Calculated properties

## GdNiAl2 in Cmcm
r2SCAN results
density: 6.22 g/cm³
energy above competing phases: -25 meV/atom
cohesive energy: 4.60 eV/atom
states at Fermi level: 0.45 per eV per atom

## ZrO2: monoclinic ZrO2 with 2 Al and 1 Cl added, and 2 Zr removed, in charge state −1, structure f5b8b3
r2SCAN results
energy from the start: -0.51 eV